[hybrid DFT (HSE06)] K2ScH5 in #123: density = 1.349 g/cm³, mean distance to the nearest neighbour = 2.221 Å, lattice constant a = 6.359 Å, lattice constant c = 3.901 Å, mean distance from the Sc site to its 6 nearest neighbours = 1.965 Å
[DFT (r2SCAN)] LaAu4Ge3 in #123: density = 11.62 g/cm³, mean distance to the nearest neighbour = 2.673 Å, lattice constant a = 4.538 Å, lattice constant c = 7.938 Å, mean distance from the Ge site to its first shell of neighbours = 2.631 Å
[DFT-PBEsol] BaMn2Ge2 in #139, AFM, alternating (100) planes: density = 6.344 g/cm³, mean distance to the nearest neighbour = 2.636 Å
[DFT-PBEsol] KNdO2 in #166: density = 5.293 g/cm³, mean distance to the nearest neighbour = 2.474 Å, lattice constant a = 3.557 Å, lattice constant c = 18.50 Å, mean distance from the Nd site to its 6 nearest neighbours = 2.364 Å; vs experiment: density 5.16 g/cm³ (α-NaFeO2 type, X-ray density), a = 3.59, c = 18.65 Å (α-NaFeO2 type, X-ray powder diffraction)
[HSE06+D3] C2N2S in #64: density = 1.382 g/cm³, mean distance to the nearest neighbour = 1.262 Å, lattice constant a = 8.848 Å, lattice constant b = 7.046 Å, mean distance from the S site to its 2 nearest neighbours = 1.689 Å
[DFT (r2SCAN)] Ru2CoPt4Ag in #123: density = 16.12 g/cm³, mean distance to the nearest neighbour = 2.708 Å, lattice constant a = 3.898 Å, lattice constant c = 7.789 Å, mean distance from the Ag site to its 12 nearest neighbours = 2.798 Å
[DFT (r2SCAN)] Li2SrAsP in I4mm: density = 3.539 g/cm³, mean distance to the nearest neighbour = 2.641 Å, lattice constant a = 4.289 Å, lattice constant c = 10.58 Å, mean distance from the Sr site to its 16 nearest neighbours = 3.334 Å
[DFT (r2SCAN)] Sr2NiAg in P63/mmc: density = 4.309 g/cm³, mean distance to the nearest neighbour = 2.887 Å, lattice constant a = 4.408 Å, mean distance from the Ag site to its 3 nearest neighbours = 2.545 Å
[DFT (r2SCAN)] HgCd3Se2Te2 in R3m: density = 6.145 g/cm³, mean distance to the nearest neighbour = 2.712 Å, lattice constant a = 4.499 Å, lattice constant c = 43.99 Å, mean distance from the Cd site to its 4 nearest neighbours = 2.750 Å
[DFT (r2SCAN)] V6W in #148: density = 8.477 g/cm³, mean distance to the nearest neighbour = 2.563 Å, lattice constant a = 11.22 Å, lattice constant c = 2.640 Å, mean distance from the V site to its 14 nearest neighbours = 2.779 Å
[DFT-PBEsol] Hf4VC2N3 in #107: density = 12.36 g/cm³, mean distance to the nearest neighbour = 2.182 Å, lattice constant a = 3.157 Å, lattice constant c = 22.41 Å, mean distance from the V site to its 6 nearest neighbours = 2.215 Å
[DFT (r2SCAN)] WTa5Ag2 in #115: density = 15.56 g/cm³, mean distance to the nearest neighbour = 2.657 Å, lattice constant a = 5.196 Å, lattice constant c = 5.156 Å, mean distance from the Ag site to its 12 nearest neighbours = 2.898 Å
[DFT (r2SCAN)] TaCo5Zn4 in #123: density = 9.841 g/cm³, mean distance to the nearest neighbour = 2.521 Å, lattice constant a = 3.027 Å, lattice constant c = 13.58 Å, mean distance from the Co site to its 12 nearest neighbours = 2.647 Å
[DFT (r2SCAN)] PtSi2 in #58: density = 8.702 g/cm³, mean distance to the nearest neighbour = 2.392 Å, lattice constant a = 5.623 Å, lattice constant b = 6.048 Å, lattice constant c = 2.820 Å, mean distance from the Si site to its 4 nearest neighbours = 2.442 Å
[r²SCAN+rVV10] F in #139: density = 3.089 g/cm³, mean distance to the nearest neighbour = 1.950 Å, lattice constant a = 1.950 Å, mean distance from the F site to its 4 nearest neighbours = 1.950 Å; vs experiment: F2 (solid): density 1.9 g/cm³
[DFT (r2SCAN)] Zr5GaCd2 in I4/mcm: density = 7.263 g/cm³, mean distance to the nearest neighbour = 2.856 Å, lattice constant a = 11.24 Å, lattice constant c = 5.434 Å, mean distance from the Cd site to its 10 nearest neighbours = 3.073 Å
[DFT (r2SCAN)] MnIrZn4 in Immm (remark: not the ground state): density = 10.24 g/cm³, mean distance to the nearest neighbour = 2.493 Å, lattice constant a = 4.250 Å, lattice constant b = 5.341 Å, lattice constant c = 7.266 Å, mean distance from the Ir site to its 14 nearest neighbours = 2.764 Å
[DFT (r2SCAN)] Ca2SO in Pmma: density = 2.886 g/cm³, mean distance to the nearest neighbour = 2.564 Å, lattice constant a = 6.412 Å, lattice constant b = 3.643 Å, lattice constant c = 6.318 Å, mean distance from the Ca site to its 6 nearest neighbours = 2.651 Å
[DFT-PBEsol] GdY3Al4O12 in #6: density = 5.905 g/cm³, mean distance to the nearest neighbour = 1.972 Å, lattice constant a = 5.179 Å, lattice constant b = 7.381 Å, lattice constant c = 5.326 Å, β of the conventional cell = 90.08 °
[DFT (r2SCAN)] Hf3Zr2In3 in Immm: density = 10.07 g/cm³, mean distance to the nearest neighbour = 3.075 Å, lattice constant a = 4.330 Å, lattice constant b = 4.364 Å, lattice constant c = 18.53 Å, mean distance from the Zr site to its 12 nearest neighbours = 3.151 Å
[DFT (r2SCAN)] fcc Rh, uniaxial strain ∥ [110]: -1%: density = 12.53 g/cm³, mean distance to the nearest neighbour = 2.660 Å, shortest distance from Rh to its first shell of neighbours = 2.660 Å, longest distance from Rh to its first shell of neighbours = 2.689 Å, mean transverse strain = 0.237 %; vs experiment: unstrained Rh (Fm-3m): density 12.41 g/cm³ (at STP)
[hybrid DFT (HSE06)] RbGaTe2 in Ama2: density = 3.745 g/cm³, mean distance to the nearest neighbour = 2.904 Å, lattice constant a = 6.830 Å, lattice constant b = 13.99 Å, lattice constant c = 7.619 Å, mean distance from the Rb site to its 12 nearest neighbours = 4.222 Å
[DFT (r2SCAN)] cubic BaFeO3 in #221, uniaxial strain ∥ [001]: +2.4%: density = 6.484 g/cm³, mean distance to the nearest neighbour = 2.130 Å, shortest distance from O to its first shell of neighbours = 1.956 Å, longest distance from O to its first shell of neighbours = 2.018 Å, mean transverse strain = -0.736 %; vs experiment: unstrained BaFeO3 (perovskite type): density 6.303 g/cm³ (X-ray cell volume)
[DFT (r2SCAN)] Ta8Pt in I4/mmm: density = 17.21 g/cm³, mean distance to the nearest neighbour = 2.833 Å, lattice constant a = 9.678 Å, lattice constant c = 3.383 Å, mean distance from the Ta site to its 14 nearest neighbours = 3.028 Å
[DFT (r2SCAN)] Y3Pd2Al7 in #166: density = 4.924 g/cm³, mean distance to the nearest neighbour = 2.744 Å, lattice constant a = 5.485 Å, lattice constant c = 25.96 Å, mean distance from the Pd site to its 6 nearest neighbours = 2.595 Å
[DFT-PBEsol] Pd3Al2Sn3 in R-3m: density = 8.329 g/cm³, mean distance to the nearest neighbour = 2.779 Å, lattice constant a = 6.335 Å, lattice constant c = 12.55 Å, mean distance from the Al site to its 6 nearest neighbours = 2.779 Å
[DFT (r2SCAN)] Zr5In2Cd in #139: density = 7.499 g/cm³, mean distance to the nearest neighbour = 3.137 Å, lattice constant a = 4.470 Å, lattice constant c = 17.69 Å, mean distance from the Cd site to its 12 nearest neighbours = 3.157 Å
[DFT (r2SCAN)] MnIrCoSn in #216: density = 12.05 g/cm³, mean distance to the nearest neighbour = 2.669 Å, lattice constant a = 6.164 Å, mean distance from the Sn site to its 8 nearest neighbours = 2.669 Å
[DFT (r2SCAN)] vacancy-ordered double perovskite Cs2SnCl6 in #225: density = 3.468 g/cm³, mean distance to the nearest neighbour = 2.731 Å, lattice constant a = 10.46 Å, mean distance from the Cs site to its 12 nearest neighbours = 3.701 Å; vs experiment: a = 10.35 Å (K2PtCl6 type)
[hybrid DFT (HSE06)] ordered Cs0.25K0.25Na0.5MgAs in #107: density = 3.099 g/cm³, mean distance to the nearest neighbour = 2.919 Å, lattice constant a = 6.308 Å, lattice constant c = 16.56 Å, mean distance from the As site to its 4 nearest neighbours = 2.701 Å
[DFT (r2SCAN)] Sn3GeO in #63: density = 6.981 g/cm³, mean distance to the nearest neighbour = 2.560 Å, lattice constant a = 3.944 Å, lattice constant b = 11.85 Å, lattice constant c = 9.057 Å, mean distance from the Sn site to its 2 nearest neighbours = 2.549 Å
[DFT-PBEsol] In2AlAs3 in #8: density = 5.062 g/cm³, mean distance to the nearest neighbour = 2.543 Å, lattice constant a = 15.58 Å, lattice constant b = 4.201 Å, lattice constant c = 10.03 Å, β of the conventional cell = 105.8 °